DFT results

Formula  System  Theory  Remark  Result
gaseous BiCl3  name: bismuth trichloride  CCSD(T)//ωB97X-D3(BJ)  not checked against measurements  first vertical ionization energy 10.82 eV; adiabatic IE 10.56 eV; vertical first electron affinity 1.31 eV; adiabatic electron affinity (EA_a) 2.28 eV; VDE of the anion 3.81 eV
gaseous SiH2(OEt)⁺  singlet, cation of: ethoxodihydridosilicon  ωB97X-D3(BJ)  -  Si–H distance (center to ligand) 1.463 Å; Si–O separation 1.553 Å; hydrogen–silicon–hydrogen angle 123 deg; smallest ∠(H–Si–O) 115 deg; largest hydrogen–silicon–oxygen bond angle 122 deg